compound	space group	system	theory	remark	result
Rh	Fm-3m	substitutional Os on the Rh site at the (111) intrinsic stacking fault	RPBE on r2SCAN geometries	not checked against measurements	segregation energy at the site closest to the fault plane (negative = bound) -0.054 eV
one La interstitial in organosilicate glass (SiCOH) with one CH3 per Si	-	charge state +1, averaged over cells	HSE06 on r2SCAN geometries	not checked against measurements; the glass is a bond-switching model; charge or spin leaves the guest in some cells; a saddle is unconfirmed; a lower path may be missing	Em for migration 10 Å away from the lowest-energy site 3.91 eV
the aqueous cleavage of the Al-O bond of Al(OH)2(H2O)-OAl(OH)2(H2O) (a cluster model of Al2O3) by HBr	-	3 further explicit waters, etchant at 1 mol/L, its parts already together, direct path with no adduct	ωB97M-V/C-PCM//B3LYP-D4	this method missed its lab check; the change with temperature is unreliable; the metal has fewer neighbors than in many solids, so may react far more easily than its film; the metal may hold too few waters; ωB97M-V's barriers on metals are below measured ones; forms with a further bridge, which can be much lower, were left out	log10 of the Eyring rate constant per bond (s⁻¹) at 80 °C and 1 M preassociated etchant 5.3
the gas-phase reaction Ni(CO)3(PH3) → Ni(CO)3 + PH3	-	-	PBE0-D3(BJ)	this method missed its lab check	bond dissociation enthalpy (BDE) at 298 K 95.4 kJ/mol; entropy change of the reaction at 298 K and 1 bar 143 J/(mol K)
AlMe3 adsorbed on hydroxylated α-Al2O3(1-102), with 4.1 terminal OH and 4.1 bridging OH per nm²	-	coverage 0.82 × 10¹⁴ cm⁻², molecular state	HSE06-D3//r2SCAN+rVV10	not checked against measurements; counts from the monomer, though the vapour can be largely dimers; at best metastable, as a reacted form is lower in r2SCAN+rVV10	adsorbate binding energy Eb (more negative = stronger binding) -1.95 eV
the gas-phase dissociative electron attachment e⁻ + Mo(allyl)3 → Mo(allyl)2⁻ + allyl	-	-	ωB97M-V//ωB97X-D3(BJ)	not checked against measurements; a ground state's spin is unsure	thermodynamic energy threshold E_thr at 0 K 1.85 eV
TaN	P-6m2	randomly placed Ta vacancies, 11.8 per 100 lattice sites, or 24% of the Ta sites	PBEsol	a cell changed shape, which a film might not allow	Fermi-level DOS per atom 0.26 states/(eV atom)
gas-phase dissociative electron attachment e⁻ + AgCp → Ag + Cp⁻	-	-	B2GP-PLYP-D3(BJ)//ωB97X-D3(BJ)	not checked against measurements	thermodynamic energy threshold E_thr at 0 K -0.22 eV
Fe + Br system (two neutral atoms in free space)	-	head-on approach along the lowest potential curve found, at the stated c.m. energy	scalar-relativistic CCSD(T)	not checked against measurements; less sure, as one determinant describes the pair poorly	r_min(E = 1 eV) 1.726 Å; r_min(E = 3 eV) 1.642 Å
bare monoclinic ZrO2(-111)	-	recoil ejection of O from the surface, kick along the outward normal to the O atom, which has 2 O-Zr bonds to the surface and is outermost, 1.33 nm² cell at 0 K, one trajectory after a recoil of 10.6 eV	r2SCAN molecular dynamics	-	peak pull-back force F_max(O) 5.80 eV/Å; vertical distance risen by O at the point of strongest force 0.80 Å; off-normal flight angle at the point of O escape 28 deg; in-plane kinetic energy of O on leaving the surface 0.30 eV; kinetic energy of the substrate when O clears the surface 0.35 eV; greatest atomic displacement in the substrate at the instant the recoiling O escapes 0.25 Å
5-layer stack of BN in Ab Bc Ab Bc Ab stacking	-	anion positions in capital letters, lowest atomic plane first	HSE06 on r2SCAN+rVV10 geometries	not checked against measurements	mean on-site electrostatic potential of layer 2 with respect to that of layer 1 (layers labeled from the bottom) 129.8 mV; mean on-site electrostatic potential of layer 3 with respect to that of layer 2 (layers labeled from the bottom) -110.0 mV; mean on-site electrostatic potential of layer 4 with respect to that of layer 3 (layers labeled from the bottom) 110.0 mV; mean on-site electrostatic potential of layer 5 with respect to that of layer 4 (layers labeled from the bottom) -129.8 mV
gaseous ZrCl2(NH2)2	-	name: diamidodichlorozirconium	binary-encounter-Bethe (BEB) theory on Hartree-Fock orbitals with an ωB97M-V threshold	not checked against measurements; Hartree-Fock's electronic state may differ from DFT's	peak electron-impact total ionization cross section (TICS) 15.0 Å²; position of the maximum in the electron ionisation cross-section 74 eV
polar o-ZrO2 with 6.25% of the cations replaced by Ce	-	one Zr30Ce2O64 quasi-random supercell as a single-domain (001) film, equibiaxial strain of 0%, Voigt axes set with 1 on the long axis and 3 on the polarization vector counted from the fluorite structure	r2SCAN+rVV10	not checked against measurements	C11 363 GPa; C22 381 GPa; C33 369 GPa; C23 128 GPa; C13 112 GPa; C12 145 GPa
hexagonal La2O3	P-3m1	vacancy of O, charge -2, spin 1, on the O site with 4 La at a mean 2.39 Å, about C3v symmetry, nucleus: O with 4 La at 2.34 to 2.43 Å, 4.64 Å from the atom with the most spin, mean of 3 alike	HSE06	-	a_iso(¹⁷O) -0.77 MHz; ¹⁷O dipolar hyperfine coupling T (A∥ = a_iso + 2T) -0.92 MHz; ¹⁷O quadrupole coupling constant -0.62 MHz; electric field gradient asymmetry parameter 0.87; ∫(ρ↑ − ρ↓) dV over the atom's Voronoi cell 0.033 electrons; p-orbital spin population in the atom's PAW sphere 0.008 electrons
cyclo[CCH(O)CHCH2CHCH]* + O* → cyclo[CCH(O)CHCHCHCH]* + OH* on Ir(211)	-	-	RPBE//rev-vdW-DF2	not checked against measurements	ΔE of reaction with adsorbates at infinite separation -0.20 eV
the aqueous oxidation of the In-P bond of InCl2(H2O)-PH2 (a cluster model of InP) by H2O2	-	3 further explicit waters, etchant at 1 mol/L, multistep oxidation	LC-ωPBE-D3(BJ)/SMD//B3LYP-D4	this method missed its lab check; the change with temperature is unreliable; the metal has fewer neighbors than in many solids, so may react far more easily than its film; the metal may hold too few waters; ωB97M-V's barriers on metals are below measured ones	log10 of the reaction rate per bond in 1/s from the Eyring equation at 80 °C with 1 M etchant -7.5
H interstitial defect in the vicinity of the nitrided SiO2/4H-SiC{0001} polar-face interface	-	1.2 Å into the amorphous SiO2 from interface 2, the C face, (000-1), of 4H-SiC against nitrided SiO2, bonded to 1 N at charge +1, bonded to 1 O at charge -1	HISS	one site in one model; a metastable level in HSE06; the H stays a proton, with its electrons on the stack's own atoms; its depth differs with its charge; the same calculation in HSE06 missed its lab check	trap energy ET − EV for the +1/0 transition, with EV of 4H-SiC 2.65 eV
hydroxylated monoclinic HfO2(001) surface (7.6 bridging OH/nm²)	-	C atom (in C6H18N3Sn; bonded to 3 H and N; C-N 1.47 Å) of the adsorbed product of the step O-H* + Sn(NMe2)4 → O-Sn(NMe2)3* + HNMe2, coverage 0.95 × 10¹⁴ cm⁻²	r2SCAN on r2SCAN+rVV10 geometries	the product may have lower forms	Q_Bader of C (ground state) 0.34 e; net Bader charge of the core-ionized carbon atom, core-hole charge included -0.78 e; adsorbate Bader electron gain in the core-hole state (overstates charge transfer) 0.15
amorphous InGaZnO4 with a low mass density of 4.75 g cm⁻³	-	In atom (with a share of the trapped electrons; neighbours O at 2.28 and 2.30 Å; nearest metal Zn at 3.41 Å; 3.56 Å from the defect) at interstitial H (charge -1; as a hydroxyl; nearest metals Ga at 2.3 Å, In at 2.6 Å, Zn at 3.0 Å, Ga at 3.1 Å and In at 3.1 Å)	LAK ΔSCF on r2SCAN geometries	not checked against measurements; a learned potential made the glass; metals trap two of the electrons, and in HSE06 such forms are almost never as stable as charge +1; without the cell's charged background, about 0.2 eV higher per unit of positive charge	ΔBE(In 3d) relative to the In mean in the defect-free film -0.14 eV
C	Fd-3m	one-dimensional strain normal to (100), laterally clamped	r2SCAN	past the first instability in r2SCAN	minimum phonon frequency over q-points commensurate with a small supercell at a tensile strain of 33% (excluding acoustic modes at Γ, imaginary given as negative) -4.53 THz
anatase TiO2	I41/amd	interstitial F	r2SCAN with HSE06 band edges	a lower state may be missing	minimum stable charge state -1 e
hydroxylated cubic bixbyite In2O3(111) (3.4 bridging OH/nm²)	-	surface In atom (bonded to 5 O; 1.3 Å below the surface's top heavy atom; one of 3 alike)	PBEsol ΔSCF on r2SCAN+rVV10 geometries	-	binding energy offset of the indium 3d5/2 photoemission peak from the substrate's own peak 0.21 eV
adsorbate-free W (110) facet	-	surface W atom (bonded to 10 W, and to 2 C and Ru of the adsorbate; level with the adsorbate-free surface's top heavy atom) beside reacted tricarbonyl(2,3-dimethylbutadiene)ruthenium (split into C8H10O2Ru (on W) and CO (on W)), coverage 0.88 × 10¹⁴ cm⁻²	r2SCAN+rVV10	other products may be lower	length of the shortest tungsten–tungsten bond 2.63 Å; largest bonded W–W distance 3.30 Å; minimum W–C bond distance to the adsorbed species 2.19 Å; longest W–C(ads) bond length 2.29 Å; surface–adsorbate W–Ru bond length 2.53 Å
4H-SiC(0001), otherwise H-terminated	-	reaction SiH3* → SiH2* + H* (decomposition of an adsorbed fragment; the group's H moves to a surface Si atom that is two bonds from its site) at two neighbouring top atoms (Si-SiH3 and bare Si), slab model with a 0.98 nm² lateral cell	HSE06-D3(BJ)//r2SCAN+rVV10 with a ωB97M-V cluster correction	r2SCAN+rVV10 missed its lab check on barriers	activation energy 0.50 eV; reverse activation energy 0.74 eV
bare Ru(0001)	-	reaction [C5H9O2]* + Hf(NMe2)4 → NMe2* + [C5H9O2]Hf(NMe2)3* (Hf(NMe2)4 = tetrakis(dimethylamido)hafnium) at a full inhibitor layer of pivalic acid (bound by tBuCOOH → C5H9O2* + ½ H2; 3.8 per nm²), less one molecule per cell,, 1.57 nm² cell, gas at 10 Pa	transition-state theory on rev-vdW-DF2//r2SCAN+rVV10	not checked against measurements; a chelated product may be lower; a product has no bond to the surface, and might desorb; the product can fall back, so it assumes a further step that takes 1 s; with estimated vibrations	log10 of the net turnover frequency in s⁻¹ at 150 °C, neglecting competing reactions -21.5; log10 of the net turnover frequency in s⁻¹ at 250 °C, neglecting competing reactions -18.7; log10 of the net turnover frequency in s⁻¹ at 350 °C, neglecting competing reactions -16.8
La,Ga-codoped polar orthorhombic (Pca2_1) Hf0.5Zr0.5O2 with La on 3.12% and Ga on 3.12% of the cation sites and compensating vacancies on 1.56% of the O sites	-	mechanically free, single SQS configuration Hf15Zr15LaGaO63, uniform polarization flip, spacer layers turn polar and polar layers turn into spacers	LDA	not checked against measurements	energy offset of the reversed-polarization state from the starting state, without dopant migration 20.3 meV per formula unit; switched charge density along c divided by two (Ps) 50.4 μC/cm2
hydrolytic cleavage by H3O⁺(aq) of the Si–O bond in Si(OCH3)2(CH2CH2CH3)-OCH3	-	3 additional explicit water molecules, 1 M etchant, associative mechanism	ωB97M-V/SMD//B3LYP-D4	this method missed its lab check; the change with temperature is unreliable; probably too high, as the hydronium must stay beside the bond	overall free-energy barrier ΔG‡ (80 °C, largest climb from the reactants or any earlier minimum) 94.0 kJ/mol; log10 of the reaction rate per bond in 1/s from the Eyring equation at 80 °C with 1 M etchant -1.0; overall free-energy barrier ΔG‡ (160 °C, largest climb from the reactants or any earlier minimum) 109.5 kJ/mol; log10 of the reaction rate per bond in 1/s from the Eyring equation at 160 °C with 1 M etchant -0.2
gaseous NiH(acac)	-	name: (acetylacetonato)hydridonickel	binary-encounter-Bethe (BEB) theory on Hartree-Fock orbitals with an ωB97M-V threshold	not checked against measurements; its ionization threshold is unsure; Hartree-Fock's electronic state may differ from DFT's	total electron-impact ionization cross section Q_ion(70 eV) 15.8 Å²; total electron-impact ionization cross section Q_ion(100 eV) 16.0 Å²; total electron-impact ionization cross section Q_ion(200 eV) 13.6 Å²; total electron-impact ionization cross section Q_ion(500 eV) 8.55 Å²; total electron-impact ionization cross section Q_ion(1000 eV) 5.36 Å²
AlH2⁻ + H2O channel of dissociative attachment to AlH2(OH2) in the gas phase	-	-	PBE0-D3(BJ)//ωB97X-D3(BJ)	not checked against measurements	thermodynamic energy threshold E_thr at 0 K -0.37 eV
a-InZnO (In:Zn = 1:3)	-	O atom (bonded to 4 Zn; 3.68 Å from the defect) at interstitial H (charge -1; as a hydroxyl; nearest metals Zn at 2.4 Å, Zn at 2.5 Å, Zn at 2.6 Å, Zn at 2.6 Å and Zn at 2.7 Å)	LAK on r2SCAN geometries	such values missed their lab check; a learned potential made the glass; it may ionize in a larger cell; metals trap two of the electrons, and in HSE06 such forms are almost never as stable as charge +1	¹⁷O quadrupolar coupling constant C_Q 3.12 MHz
gaseous GaH(OH)2⁻	-	doublet, anion of: hydridodihydroxogallium	ωB97X-D3(BJ)	-	zero-point energy EZP 0.859 eV; lowest normal-mode frequency (harmonic) 137 cm-1; maximum harmonic wavenumber ν̃_max 3907 cm-1
reaction SiFClI2(g) + e⁻ → SiFClI⁻(g) + I(g)	-	-	PBE0-D3(BJ)//ωB97X-D3(BJ)	not checked against measurements	thermodynamic energy threshold E_thr at 0 K 0.19 eV